r2SCAN gives an interstitial As atom in rhombohedral perovskite LaAlO3 (lowest-energy structure on the migration pathway) (remark: rough, as the host's stress is far from linear; depends on the cell's size; a rival form or path lies close; not checked against measurements) a V_rel (q = -1, EF = VBM) of 34.1 Å^3 and an Ω_rel for q = -1 with EF at the conduction-band minimum of 35.0 Å^3.
DD-r2SCAN gives a Bi substitutional on Sn in tetragonal rutile SnO2 (ground-state configuration in each charge state) (remark: not checked against measurements) a V_rel (q = +1, EF = VBM) of 2.6 Å^3, an Ω_rel for q = +1 with EF at the conduction-band minimum of 11.2 Å^3, a dΔE_f/dε for (001) in-plane biaxial strain (positive in tension), q = +1, εF = 0 at the VBM of -21 meV/% and a dE^f/dε under [100] uniaxial tension, charge state +1, EF = EV of -4 meV/%.
HSE06 gives an Al substitutional on Si complexed with an Al substitutional on Si in α-quartz SiO2 (ground-state configuration in each charge state) (remark: not checked against measurements) a V_rel (q = -1, EF = VBM) of 20.7 Å^3 and an Ω_rel for q = -1 with EF at the conduction-band minimum of 3.9 Å^3.
r2SCAN predicts that Be on Al's site next to S on N's site in wurtzite AlN (space group P63mc) (in its lowest form at each charge) (remark: not checked against measurements) has an Ω_rel at q = 0 of 6.9 Å^3, a formation energy sensitivity to equibiaxial tensile strain in the (001) plane for the defect with charge 0, ∂E_form/∂ε of -142 meV/%, a strain derivative of the defect formation energy for uniaxial stress along [100] (tensile strain positive), charge state 0, minimum over defect orientations of -59 meV/% and a dE_f/dε for uniaxial stress ∥ [100] (ε > 0 in tension, q = 0, max. over orientations) of -34 meV/%.
HSE06 gives a Ti substitutional on Zr complexed with a Ca substitutional on Zr in monoclinic ZrO2 (ground-state configuration in each charge state) (remark: not checked against measurements) a V_rel (q = -2, EF = VBM) of 4.2 Å^3, an Ω_rel for q = -2 with EF at the conduction-band minimum of 5.4 Å^3, a dΔE_f/dε for (001) in-plane biaxial strain (positive in tension), q = -2, εF = 0 at the VBM of -92 meV/% and a dE^f/dε under [100] uniaxial tension, charge state -2, EF = EV of -93 meV/%.
DD-r2SCAN predicts that a Sn substitutional on In complexed with a Cd substitutional on In in ZB InP (ground-state configuration in each charge state) has an Ω_rel at q = 0 of -0.1 Å^3, a biaxial strain coefficient of the defect formation energy ((001) plane, tensile positive), lowest value over all orientations, charge state 0 of -2 meV/%, a (dE_f/dε_∥)_max over orientations, (001) biaxial strain, tension positive, q = 0 of 2 meV/%, a strain derivative of the defect formation energy for uniaxial stress along [110] (tensile strain positive), charge state 0, minimum over defect orientations of -1 meV/% and a dE_f/dε for uniaxial stress ∥ [110] (ε > 0 in tension, q = 0, max. over orientations) of 1 meV/%.
r2SCAN gives an O substitutional on C complexed with a Ga substitutional on Si in 4H-SiC (ground-state configuration in each charge state) (remark: not checked against measurements) an Ω_rel at q = 0 of 5.1 Å^3, a formation energy sensitivity to equibiaxial tensile strain in the (001) plane for the defect with charge 0, ∂E_form/∂ε of -149 meV/%, a strain derivative of the defect formation energy for uniaxial stress along [100] (tensile strain positive), charge state 0, minimum over defect orientations of -103 meV/% and a dE_f/dε for uniaxial stress ∥ [100] (ε > 0 in tension, q = 0, max. over orientations) of -23 meV/%.
DD-r2SCAN gives a Ca substitutional on Ga complexed with a Ca substitutional on Ga in wurtzite GaN (ground-state configuration in each charge state) (remark: the pair may not be bound; not checked against measurements) a V_rel (q = -2, EF = VBM) of 22.7 Å^3, an Ω_rel for q = -2 with EF at the conduction-band minimum of 10.6 Å^3, a dΔE_f/dε for (001) in-plane biaxial strain (positive in tension), q = -2, εF = 0 at the VBM of -500 meV/%, a rate of change of the formation energy with uniaxial-stress tensile strain along [100], q = -2, Fermi energy at the valence band edge, lowest value over orientations of -171 meV/% and a formation energy change per unit tensile strain under [100] uniaxial stress, highest value over orientations, q = -2, EF at the valence band maximum of -167 meV/%.
r2SCAN predicts that a Sr substitutional on Hf complexed with a Nb substitutional on Hf in monoclinic HfO2 (ground-state configuration in each charge state) (remark: the pair may not be bound; not checked against measurements) has a V_rel (q = -3, EF = VBM) of 18.8 Å^3 and an Ω_rel for q = -3 with EF at the conduction-band minimum of 16.2 Å^3.
DD-r2SCAN predicts that C on N's site next to P on Si's site in Si2N2O (space group Cmc21) (in its lowest form at each charge) (remark: not checked against measurements) has an Ω_rel at q = 0 of -0.9 Å^3, a formation energy sensitivity to equibiaxial tensile strain in the (001) plane for the defect with charge 0, ∂E_form/∂ε of 36 meV/% and a slope of defect formation energy vs. axial tensile strain, uniaxial stress in the [100] direction, q = 0 of 29 meV/%.
r2SCAN predicts that Al on La's site next to Hf on La's site in hexagonal La2O3 (space group P-3m1) (in its lowest form at each charge) (remark: not checked against measurements) has a V_rel (q = +1, EF = VBM) of -10.2 Å^3, an Ω_rel for q = +1 with EF at the conduction-band minimum of -9.9 Å^3, a dΔE_f/dε for (001) in-plane biaxial strain (positive in tension), q = +1, εF = 0 at the VBM of 417 meV/%, a rate of change of the formation energy with uniaxial-stress tensile strain along [100], q = +1, Fermi energy at the valence band edge, lowest value over orientations of 69 meV/% and a formation energy change per unit tensile strain under [100] uniaxial stress, highest value over orientations, q = +1, EF at the valence band maximum of 87 meV/%.
r2SCAN predicts that a La substitutional on Al complexed with a Ga substitutional on Al in α-Al2O3 (space group R-3c) (ground-state configuration in each charge state) (remark: not checked against measurements) has an Ω_rel at q = 0 of 21.2 Å^3, a formation energy sensitivity to equibiaxial tensile strain in the (001) plane for the defect with charge 0, ∂E_form/∂ε of -698 meV/%, a strain derivative of the defect formation energy for uniaxial stress along [100] (tensile strain positive), charge state 0, minimum over defect orientations of -250 meV/% and a dE_f/dε for uniaxial stress ∥ [100] (ε > 0 in tension, q = 0, max. over orientations) of -244 meV/%.
DD-r2SCAN predicts that Y on Zr's site next to interstitial H in HfZrO4 (space group Pc) (an ordered alloy, in its lowest form at each charge) (remark: not checked against measurements) has a V_rel (q = -2, EF = VBM) of 9.3 Å^3, an Ω_rel for q = -2 with EF at the conduction-band minimum of 4.9 Å^3, a dΔE_f/dε for (001) in-plane biaxial strain (positive in tension), q = -2, εF = 0 at the VBM of -78 meV/% and a dE^f/dε under [100] uniaxial tension, charge state -2, EF = EV of 30 meV/%.
HSE06 gives a F substitutional on O complexed with a F substitutional on O in wurtzite BeO (ground-state configuration in each charge state) (remark: not checked against measurements) an Ω_rel at q = 0 of 8.6 Å^3, a formation energy sensitivity to equibiaxial tensile strain in the (001) plane for the defect with charge 0, ∂E_form/∂ε of -308 meV/%, a strain derivative of the defect formation energy for uniaxial stress along [100] (tensile strain positive), charge state 0, minimum over defect orientations of -155 meV/% and a dE_f/dε for uniaxial stress ∥ [100] (ε > 0 in tension, q = 0, max. over orientations) of -91 meV/%.
PBEsol gives a lattice vacancy complexed with Zn on a lattice site in fcc Au (lowest-energy structure on the migration pathway) (remark: a rival form or path lies close; this method missed its lab check) a defect relaxation volume of -9.8 Å^3.
r2SCAN gives Ni on Ge's site in diamond-cubic Ge (space group Fd-3m) (in its lowest form at each charge) (remark: the spin is unsure) an Ω_rel at q = 0 of -7.5 Å^3, a biaxial strain coefficient of the defect formation energy ((001) plane, tensile positive), lowest value over all orientations, charge state 0 of 29 meV/%, a (dE_f/dε_∥)_max over orientations, (001) biaxial strain, tension positive, q = 0 of 74 meV/%, a strain derivative of the defect formation energy for uniaxial stress along [110] (tensile strain positive), charge state 0, minimum over defect orientations of 14 meV/% and a dE_f/dε for uniaxial stress ∥ [110] (ε > 0 in tension, q = 0, max. over orientations) of 36 meV/%.
r2SCAN gives a missing Ge atom complexed with a Ta substitutional on Ge in tetragonal GeO2 (lowest-energy structure on the migration pathway) (remark: not checked against measurements) a V_rel (q = -3, EF = VBM) of 14.9 Å^3 and an Ω_rel for q = -3 with EF at the conduction-band minimum of -9.8 Å^3.
HSE06 gives Zn on Cu's site next to interstitial H in Cu2O (space group Pn-3m) (in its lowest form at each charge) (remark: not checked against measurements) an Ω_rel at q = 0 of 5.3 Å^3, a biaxial strain coefficient of the defect formation energy ((001) plane, tensile positive), lowest value over all orientations, charge state 0 of -32 meV/%, a (dE_f/dε_∥)_max over orientations, (001) biaxial strain, tension positive, q = 0 of 30 meV/%, a strain derivative of the defect formation energy for uniaxial stress along [110] (tensile strain positive), charge state 0, minimum over defect orientations of -12 meV/% and a dE_f/dε for uniaxial stress ∥ [110] (ε > 0 in tension, q = 0, max. over orientations) of 13 meV/%.
DD-r2SCAN gives an interstitial H atom complexed with a Zn substitutional on Ga in β-Ga2O3 (space group C2/m) (ground-state configuration in each charge state) (remark: not checked against measurements) a V_rel (q = +1, EF = VBM) of 6.5 Å^3 and an Ω_rel for q = +1 with EF at the conduction-band minimum of 13.7 Å^3.
DD-r2SCAN predicts that an interstitial H atom complexed with Ag on a lattice site in c-Si (ground-state configuration in each charge state) has a V_rel (q = +1, EF = VBM) of 9.3 Å^3, an Ω_rel for q = +1 with EF at the conduction-band minimum of 6.6 Å^3, a lowest (most negative or least positive) strain derivative of the formation energy among defect orientations, (001) biaxial tension, charge state +1, Fermi level at the valence band maximum of -185 meV/%, a biaxial strain coefficient of the defect formation energy ((001) plane, tensile positive), highest value over all orientations, charge state +1, Fermi energy at the valence-band edge of 7 meV/%, a rate of change of the formation energy with uniaxial-stress tensile strain along [110], q = +1, Fermi energy at the valence band edge, lowest value over orientations of -136 meV/% and a formation energy change per unit tensile strain under [110] uniaxial stress, highest value over orientations, q = +1, EF at the valence band maximum of 46 meV/%.
r2SCAN gives F on O's site next to Ti on Mg's site in MgO (space group Fm-3m) (in its lowest form at each charge) (remark: not checked against measurements) an Ω_rel at q = 0 of 8.4 Å^3.
r2SCAN predicts that As on B's site next to Be on B's site in cubic BAs (space group F-43m) (in its lowest form at each charge) (remark: not checked against measurements) has a V_rel (q = -1, EF = VBM) of 23.3 Å^3, an Ω_rel for q = -1 with EF at the conduction-band minimum of 24.5 Å^3, a lowest (most negative or least positive) strain derivative of the formation energy among defect orientations, (001) biaxial tension, charge state -1, Fermi level at the valence band maximum of -323 meV/%, a biaxial strain coefficient of the defect formation energy ((001) plane, tensile positive), highest value over all orientations, charge state -1, Fermi energy at the valence-band edge of -300 meV/%, a rate of change of the formation energy with uniaxial-stress tensile strain along [110], q = -1, Fermi energy at the valence band edge, lowest value over orientations of -181 meV/% and a formation energy change per unit tensile strain under [110] uniaxial stress, highest value over orientations, q = -1, EF at the valence band maximum of -118 meV/%.
DD-r2SCAN gives Mn on Zn's site in zinc-blende ZnS (space group F-43m) (in its lowest form at each charge) (remark: not checked against measurements) an Ω_rel at q = 0 of 5.2 Å^3, a formation energy sensitivity to equibiaxial tensile strain in the (001) plane for the defect with charge 0, ∂E_form/∂ε of -21 meV/% and a slope of defect formation energy vs. axial tensile strain, uniaxial stress in the [110] direction, q = 0 of -11 meV/%.
r2SCAN predicts that Hf on In's site next to N on O's site in bixbyite In2O3 (space group Ia-3) (in its lowest form at each charge) (remark: not checked against measurements) has an Ω_rel at q = 0 of 0.3 Å^3, a biaxial strain coefficient of the defect formation energy ((001) plane, tensile positive), lowest value over all orientations, charge state 0 of -13 meV/%, a (dE_f/dε_∥)_max over orientations, (001) biaxial strain, tension positive, q = 0 of 4 meV/%, a strain derivative of the defect formation energy for uniaxial stress along [110] (tensile strain positive), charge state 0, minimum over defect orientations of -12 meV/% and a dE_f/dε for uniaxial stress ∥ [110] (ε > 0 in tension, q = 0, max. over orientations) of 5 meV/%.
PBEsol gives In on Sc's site next to a vacancy of Sc in cubic Sc2O3 (space group Ia-3) (in the lowest form on its migration path) (remark: a rival form or path lies close; not checked against measurements) a V_rel (q = -3, EF = VBM) of 13.2 Å^3 and an Ω_rel for q = -3 with EF at the conduction-band minimum of 10.3 Å^3.
HSE06 gives a Li substitutional on Zn complexed with an In substitutional on Zn in wurtzite ZnO (space group P63mc) (ground-state configuration in each charge state) (remark: not checked against measurements) an Ω_rel at q = 0 of 3.4 Å^3, a formation energy sensitivity to equibiaxial tensile strain in the (001) plane for the defect with charge 0, ∂E_form/∂ε of -59 meV/%, a strain derivative of the defect formation energy for uniaxial stress along [100] (tensile strain positive), charge state 0, minimum over defect orientations of -18 meV/% and a dE_f/dε for uniaxial stress ∥ [100] (ε > 0 in tension, q = 0, max. over orientations) of -15 meV/%.
r2SCAN gives an interstitial S atom in TiSi2 (space group Cmcm) (a further low-energy site, S surrounded by 3 Si and 2 Ti, offset 1.36 Å from the closest undisplaced Si position) (remark: rough, from a coarse k-mesh) a defect relaxation volume of 24.7 Å^3.
DD-r2SCAN predicts that a Si-on-Hf antisite complexed with a N substitutional on O in zircon-type HfSiO4 (ground-state configuration in each charge state) (remark: not checked against measurements) has an Ω_rel at q = 0 of -10.3 Å^3.
r2SCAN predicts that a Mo substitutional on Ga in zinc blende GaP (ground-state configuration in each charge state) (remark: not checked against measurements) has an Ω_rel at q = 0 of 2.2 Å^3, a biaxial strain coefficient of the defect formation energy ((001) plane, tensile positive), lowest value over all orientations, charge state 0 of -23 meV/%, a (dE_f/dε_∥)_max over orientations, (001) biaxial strain, tension positive, q = 0 of 4 meV/%, a strain derivative of the defect formation energy for uniaxial stress along [110] (tensile strain positive), charge state 0, minimum over defect orientations of -11 meV/% and a dE_f/dε for uniaxial stress ∥ [110] (ε > 0 in tension, q = 0, max. over orientations) of 2 meV/%.
DD-r2SCAN predicts that a Cu substitutional on Al in zinc blende AlAs (ground-state configuration in each charge state) (remark: not checked against measurements) has a V_rel (q = -1, EF = VBM) of -3.1 Å^3, an Ω_rel for q = -1 with EF at the conduction-band minimum of -0.2 Å^3, a lowest (most negative or least positive) strain derivative of the formation energy among defect orientations, (001) biaxial tension, charge state -1, Fermi level at the valence band maximum of -46 meV/%, a biaxial strain coefficient of the defect formation energy ((001) plane, tensile positive), highest value over all orientations, charge state -1, Fermi energy at the valence-band edge of 46 meV/%, a rate of change of the formation energy with uniaxial-stress tensile strain along [110], q = -1, Fermi energy at the valence band edge, lowest value over orientations of -23 meV/% and a formation energy change per unit tensile strain under [110] uniaxial stress, highest value over orientations, q = -1, EF at the valence band maximum of 23 meV/%.
r2SCAN gives In on Zn's site next to a vacancy of Se in zinc-blende ZnSe (space group F-43m) (in its lowest form at each charge) (remark: not checked against measurements) a V_rel (q = +1, EF = VBM) of 5.8 Å^3, an Ω_rel for q = +1 with EF at the conduction-band minimum of 16.3 Å^3, a dΔE_f/dε for (001) in-plane biaxial strain (positive in tension), q = +1, εF = 0 at the VBM of -19 meV/%, a rate of change of the formation energy with uniaxial-stress tensile strain along [110], q = +1, Fermi energy at the valence band edge, lowest value over orientations of -19 meV/% and a formation energy change per unit tensile strain under [110] uniaxial stress, highest value over orientations, q = +1, EF at the valence band maximum of -1 meV/%.
r2SCAN predicts that one P atom captured by the Ir monovacancy in IrSi (space group Pnma) (P with 5 Ir neighbors, one Si vacates its site to form the antisite Si_Ir) (remark: rough, from a coarse k-mesh) has a defect relaxation volume of 4.2 Å^3.